{"formula": "BiCoO(PO4)", "sg": "P21/c", "xc": "r2SCAN+U", "unsigned on-site spin magnetic moment (Co, w/ SOC) [μB]": 2.60}
{"formula": "Hf2V4Ga3C3", "sg": "C2/c", "xc": "r2SCAN", "volume [Å³/atom]": 12.8}
{"formula": "C8H6O5Zn", "sg": "Pca21", "xc": "r2SCAN with spin–orbit coupling", "spin splitting of the valence band [meV]": 0.00, "conduction band spin-splitting energy [meV]": 0.00}
{"formula": "Y2CuZn3Ga4", "sg": "P-4m2", "xc": "r2SCAN", "mean atoms-in-molecules (AIM) basin volume for Y [Å3]": 16.5, "mean atoms-in-molecules (AIM) basin volume for Cu [Å3]": 16.2, "mean atoms-in-molecules (AIM) basin volume for Zn [Å3]": 17.1, "mean atoms-in-molecules (AIM) basin volume for Ga [Å3]": 19.0}
{"formula": "C5H4O3N2", "sg": "Cmc21", "xc": "r2SCAN+rVV10 shifted to the HSE06 gap", "refractive index for 589 nm light polarised parallel to the a-axis": 1.47, "real part of the refractive index for E ∥ b at 589 nm": 2.10, "nc(589 nm)": 1.88}
{"formula": "OsCl3F", "sg": "Pmma", "xc": "r2SCAN+rVV10", "E_form [eV/atom]": -0.98}
{"formula": "Mn6Co5Ru", "sg": "Immm", "xc": "r2SCAN", "magnetic moment per atom [μ_B/atom]": 1.95}
{"formula": "Sr2Mg4AgAu3", "sg": "P-4m2", "xc": "r2SCAN", "volume [Å³/atom]": 24.1}
{"formula": "RaMn(SO4)2", "sg": "C2/m", "xc": "r2SCAN+U", "hull distance [meV per atom]": 18, "calculated density [g/cm3]": 4.32, "ΔEf with SOC [eV/atom]": -2.162}
{"formula": "La10Sn4O3", "sg": "I4/mmm", "xc": "r2SCAN", "mean atoms-in-molecules (AIM) basin volume for La [Å3]": 25.1, "mean atoms-in-molecules (AIM) basin volume for Sn [Å3]": 44.7, "mean atoms-in-molecules (AIM) basin volume for O [Å3]": 12.5}
{"formula": "Rb2KSbF6", "sg": "R3", "xc": "r2SCAN", "effective mass of holes in the a–b plane [m_e]": 14, "effective hole mass along the crystallographic c axis [m_e]": 12}
{"formula": "Fe2BeP", "sg": "Fm-3m", "xc": "r2SCAN", "iron 3d occupation number per atom": 7.1, "band center ε_3d − EF of occupied Fe states [eV]": -1.87, "phosphorus 3p occupation number per atom": 3.3, "band center ε_3p − EF of occupied P states [eV]": -6.27}
{"formula": "Ti6RhAs2", "sg": "P-62m", "xc": "r2SCAN", "elastic constant C11 [GPa]": 258, "elastic constant C12 [GPa]": 110, "elastic constant C13 [GPa]": 102, "elastic constant C33 [GPa]": 211, "elastic constant C44 [GPa]": 92.7}
{"formula": "Ba2Mn2AlF11", "sg": "P32", "xc": "r2SCAN+U shifted to the HSE06 gap", "direct absorption edge (α = 1 μm⁻¹) [eV]": 6.24, "theoretical absorption onset energy minus bandgap [eV]": 0.93, "direct absorption edge (α = 10 μm⁻¹) [eV]": 8.87, "absorption coefficient at 589 nm from direct transitions [per μm]": 0.00, "photovoltaic efficiency limit of a 0.5 μm film from direct optical transitions [%]": 0.0}
{"formula": "C5H9N2O8Yb", "sg": "C2221", "xc": "r2SCAN+rVV10", "effective hole mass along the crystallographic c axis [m_e]": 35}
{"formula": "Ca2Pd2Sn", "sg": "C2/c", "xc": "r2SCAN", "remark": "metallic, and in good metals electrons carry most of the heat", "electronic heat conductivity λe at room temperature by the Wiedemann–Franz–Lorenz law [W/mK]": 17, "bulk-to-shear modulus ratio": 2.68, "longitudinal acoustic velocity [km s⁻¹]": 4.05, "transverse wave speed cT [km s⁻¹]": 2.02, "Debye-averaged speed of sound [km s⁻¹]": 2.27, "Debye temp. [K]": 238, "minimum lattice thermal conductivity κ_min [W/mK]": 0.56}
{"formula": "Y6Sn2BiTe3", "sg": "C2/m", "xc": "r2SCAN+rVV10", "yttrium 4d occupation number per atom": 2.0, "band center ε_4d − EF of occupied Y states [eV]": -2.81, "tin 5s occupation number per atom": 1.4, "band center ε_5s − EF of occupied Sn states [eV]": -7.41, "tin 5p occupation number per atom": 3.3, "band center ε_5p − EF of occupied Sn states [eV]": -1.76}
{"formula": "Sc4ZnGa", "sg": "P21/m", "xc": "r2SCAN", "size of the Ga NMR quadrupolar coupling CQ [MHz]": 12.5, "position of the highest-frequency peak in the gallium NQR spectrum [MHz]": 7.14}
{"formula": "VWSn", "sg": "I4/mmm", "xc": "r2SCAN", "magnetic moment at the V site [μB]": 0.82, "magnetic moment at the W site [μB]": -0.08}
{"formula": "MnSbTe", "sg": "P21/c", "xc": "HSE06", "theoretical bandgap Eg for a single spin orientation [eV]": 0.87}
{"formula": "C8H9NO6", "sg": "P-1", "xc": "r2SCAN+rVV10", "carbon 2p occupation number per atom": 2.5, "occupied C 2p band centre relative to the VBM [eV]": -5.75, "hydrogen 1s occupation number per atom": 0.6, "occupied H 1s band centre relative to the VBM [eV]": -6.88, "oxygen 2p occupation number per atom": 4.7, "occupied O 2p band centre relative to the VBM [eV]": -4.38}
{"formula": "C13H11N3O5", "sg": "P21", "xc": "r2SCAN with spin–orbit coupling", "spin splitting of the valence band [meV]": 0.00, "conduction band spin-splitting energy [meV]": 0.00}
{"formula": "WMoSe2S2", "sg": "P3m1", "xc": "r2SCAN+rVV10", "electron density-of-states effective mass [m_e]": 1.2, "effective density of states in the conduction band at room temperature [cm⁻³]": 3.5e+19, "energy separation to the next conduction band [eV]": 0.31, "hole eff. mass [m_e]": 1.0, "hole density-of-states effective mass [m_e]": 0.91, "valence band effective density of states Nv at room temperature [cm⁻³]": 2.2e+19}
{"formula": "mercury(II) orthoborate", "sg": "R-3c", "xc": "r2SCAN+rVV10", "dE_g/dP [meV/GPa]": -56.3, "theoretical hydrostatic deformation potential of the gap (dE_g/dlnV) [eV]": 2.06, "theoretical derivative of the smallest direct gap with respect to ln V [eV]": 1.21, "bulk modulus (K) [GPa]": 36.6}